melt-quenched amorphous silicon yttrium lanthanum oxynitride (Y/(Si+Y+La) = 0.38, La/(Si+Y+La) = 0.23, N/(N+O) = 0.18)
functional: HSE06
remark: a learned potential made the glass
calculated energy gap including band tails: 4.253 eV

melt-quenched amorphous silicon lanthanum oxynitride (La/(Si+La) = 0.21, N/(N+O) = 0.18)
functional: HSE06
remark: a learned potential made the glass
calculated energy gap including band tails: 4.694 eV

melt-quenched amorphous Si₀.₄₉Sr₀.₄₂Al₀.₀₉O₁.₅₄
functional: HSE06
remark: a learned potential made the glass
calculated energy gap including band tails: 5.194 eV

melt-quenched amorphous aluminum silicon tantalum oxynitride (Si/(Al+Si+Ta) = 0.4, Ta/(Al+Si+Ta) = 0.16, N/(N+O) = 0.16)
functional: HSE06
remark: a learned potential made the glass
calculated energy gap including band tails: 3.996 eV

melt-quenched amorphous Si₀.₈₈Al₀.₁₂O₁.₉₄
functional: HSE06
remark: a learned potential made the glass
calculated energy gap including band tails: 6.088 eV

melt-quenched amorphous magnesium silicon tantalum oxynitride (Si/(Mg+Si+Ta) = 0.37, Ta/(Mg+Si+Ta) = 0.08, N/(N+O) = 0.08)
functional: r2SCAN
remark: a learned potential made the glass
calculated energy gap including band tails: 3.855 eV

melt-quenched amorphous silicon tantalum yttrium oxynitride (Ta/(Si+Ta+Y) = 0.22, Y/(Si+Ta+Y) = 0.22, N/(N+O) = 0.23)
functional: HSE06
remark: a learned potential made the glass
calculated energy gap including band tails: 3.949 eV

melt-quenched amorphous Si₀.₄₄Al₀.₄Ta₀.₁₆O₁.₈₈
functional: HSE06
remark: a learned potential made the glass
calculated energy gap including band tails: 5.103 eV

melt-quenched amorphous silicon tantalum magnesium aluminum oxynitride (Ta/(Si+Ta+Mg+Al) = 0.2, Mg/(Si+Ta+Mg+Al) = 0.15, Al/(Si+Ta+Mg+Al) = 0.08, N/(N+O) = 0.26)
functional: HSE06
remark: a learned potential made the glass
calculated energy gap including band tails: 3.937 eV

amorphous Si49Sr26Sc25 oxynitride with 22% N
functional: HSE06
remark: a learned potential made the glass
calculated energy gap including band tails: 4.339 eV

melt-quenched amorphous silicon aluminum titanium oxynitride (Al/(Si+Al+Ti) = 0.41, Ti/(Si+Al+Ti) = 0.06, N/(N+O) = 0.26)
functional: HSE06
remark: a learned potential made the glass
calculated energy gap including band tails: 3.563 eV

melt-quenched amorphous silicon aluminum oxynitride (Al/(Si+Al) = 0.31, N/(N+O) = 0.26)
functional: HSE06
remark: a learned potential made the glass
calculated energy gap including band tails: 4.771 eV

melt-quenched amorphous Si₀.₄₈La₀.₄₇Ti₀.₀₅O₁.₇₇
functional: HSE06
remark: a learned potential made the glass
calculated energy gap including band tails: 5.289 eV

melt-quenched amorphous Al₀.₅Si₀.₂₉Ta₀.₂₁O₁.₈₆
functional: HSE06
remark: a learned potential made the glass
calculated energy gap including band tails: 4.982 eV

amorphous Si69Y23La8 oxide
functional: HSE06
remark: a learned potential made the glass
calculated energy gap including band tails: 5.735 eV

melt-quenched amorphous silicon yttrium aluminum oxynitride (Y/(Si+Y+Al) = 0.31, Al/(Si+Y+Al) = 0.14, N/(N+O) = 0.31)
functional: HSE06
remark: a learned potential made the glass
calculated energy gap including band tails: 4.536 eV

amorphous Si55Mg25Ta11Ti9 oxide
functional: HSE06
remark: a learned potential made the glass
calculated energy gap including band tails: 4.830 eV

glassy SiO2-Y2O3-Ta2O5-Al2O3 (molar ratio 50.7:20.9:20.1:8.2)
functional: r2SCAN
remark: a learned potential made the glass
calculated energy gap including band tails: 4.116 eV

melt-quenched amorphous silicon aluminum oxynitride (Al/(Si+Al) = 0.3, N/(N+O) = 0.17)
functional: HSE06
remark: a learned potential made the glass
calculated energy gap including band tails: 4.719 eV

melt-quenched amorphous silicon aluminum oxynitride (Al/(Si+Al) = 0.32, N/(N+O) = 0.32)
functional: HSE06
remark: a learned potential made the glass
calculated energy gap including band tails: 4.843 eV

melt-quenched amorphous Y₀.₄₅Si₀.₃₃Al₀.₂₂O₁.₆₆
functional: HSE06
remark: a learned potential made the glass
calculated energy gap including band tails: 5.479 eV

amorphous La58Si42 oxynitride with 10% N
functional: HSE06
remark: a learned potential made the glass
calculated energy gap including band tails: 4.503 eV

amorphous Si81Mg19 oxynitride with 18% N
functional: r2SCAN
remark: a learned potential made the glass
calculated energy gap including band tails: 3.905 eV

melt-quenched amorphous silicon tantalum magnesium oxynitride (Ta/(Si+Ta+Mg) = 0.2, Mg/(Si+Ta+Mg) = 0.18, N/(N+O) = 0.36)
functional: HSE06
remark: a learned potential made the glass
calculated energy gap including band tails: 3.444 eV

melt-quenched amorphous O-Si (33.3 at.% Si, balance O)
functional: HSE06
remark: a learned potential made the glass
calculated gap including band-tail states: 7.49 eV

melt-quenched amorphous silicon aluminum lanthanum oxynitride (Al/(Si+Al+La) = 0.25, La/(Si+Al+La) = 0.08, N/(N+O) = 0.11)
functional: HSE06
remark: a learned potential made the glass
calculated energy gap including band tails: 5.009 eV

melt-quenched amorphous silicon yttrium oxynitride (Y/(Si+Y) = 0.27, N/(N+O) = 0.25)
functional: r2SCAN
remark: a learned potential made the glass
calculated energy gap including band tails: 3.626 eV

melt-quenched amorphous Si₀.₄₈La₀.₂₇Ta₀.₂Al₀.₀₅O₁.₉₄
functional: r2SCAN
remark: a learned potential made the glass
calculated energy gap including band tails: 4.375 eV

melt-quenched amorphous silicon tantalum titanium oxynitride (Ta/(Si+Ta+Ti) = 0.41, Ti/(Si+Ta+Ti) = 0.06, N/(N+O) = 0.09)
functional: HSE06
remark: a learned potential made the glass
calculated energy gap including band tails: 3.576 eV

melt-quenched amorphous silicon strontium magnesium oxynitride (Sr/(Si+Sr+Mg) = 0.14, Mg/(Si+Sr+Mg) = 0.09, N/(N+O) = 0.14)
functional: r2SCAN
remark: a learned potential made the glass
calculated energy gap including band tails: 3.825 eV

melt-quenched amorphous silicon yttrium oxynitride (Y/(Si+Y) = 0.19, N/(N+O) = 0.34)
functional: r2SCAN
remark: a learned potential made the glass
calculated energy gap including band tails: 3.548 eV

melt-quenched amorphous silicon aluminum scandium lanthanum oxynitride (Al/(Si+Al+Sc+La) = 0.32, Sc/(Si+Al+Sc+La) = 0.21, La/(Si+Al+Sc+La) = 0.08, N/(N+O) = 0.11)
functional: HSE06
remark: a learned potential made the glass
calculated energy gap including band tails: 4.747 eV